First-principles data

With PET-OMat-S (machine-learned potential), we obtain for Cu<sub>3</sub>AsTe<sub>4</sub>(110) (Pmn2<sub>1</sub>, #31) (slab thickness = 10.9 Å) a surface formation energy of 0.3 J m-2.
With r²SCAN, we obtain for the (010) surface of TiRu3P2 (Pmc21) (13.6 Å film) a surface formation energy of 2.3 J m-2.
Calculations on intermetallic BaGa<sub>3</sub>Al(100) (I4mm, #107) (slab thickness = 13.6 Å) with r²SCAN yield a surface formation energy of 0.8 J m-2.
Calculations on the (11-20) surface plane of CdZn<sub>2</sub>S<sub>3</sub> (cadmium zinc sulfide) (R3m, #160) (slab thickness = 5.8 Å) with PET-OMAD-S (machine-learned potential) yield a surface formation energy of 0.4 J m-2.
With HSEsol+SOC, we obtain for intermetallic PdTl<sub>2</sub>(101) (I4/mcm, #140) (slab thickness = 4.4 Å) (remark: doubtful: it includes the strain energy of another functional's geometry) a surface formation energy of 0.7 J m-2.
With PET-OMat-S (machine-learned potential), we obtain for the (100) surface of SrMnNiGe2 (I-4m2) (6.2 Å film) a surface formation energy of 1.0 J m-2.
With r2SCAN+SOC, we obtain for intermetallic PtAu<sub>4</sub>(101) (I4/m, #87) (slab thickness = 10.3 Å) (remark: doubtful: it includes the strain energy of another functional's geometry) a surface formation energy of 1.3 J m-2.
With MACE-MPA-0 (machine-learned potential), we obtain for the (100) surface plane of ScCoC<sub>2</sub> (scandium cobalt carbide) (P4/nmm, #129) (slab thickness = 8.3 Å) a surface formation energy of 2.0 J m-2.
With r²SCAN, we obtain for Ca<sub>3</sub>SeC<sub>3</sub>(11-20) (P-6m2, #187) (slab thickness = 6.1 Å) a surface formation energy of 1.0 J m-2.
Calculations on the (100) surface plane of BeCu<sub>2</sub>Br<sub>4</sub> (beryllium copper bromide) (I-42m, #121) (slab thickness = 5.6 Å) with r2SCAN+SOC (remark: doubtful: it includes the strain energy of another functional's geometry) yield a surface formation energy of 0.1 J m-2.
With N12, we obtain for the (110) surface of TiTaMoCo (F-43m) (6.5 Å film) (remark: doubtful: it includes the strain energy of another functional's geometry) a surface formation energy of 2.8 J m-2.
Calculations on intermetallic AgAl<sub>8</sub>(101) (I4/mmm, #139) (slab thickness = 10.9 Å) with PET-OMAD-S (machine-learned potential) yield a surface formation energy of 1.0 J m-2.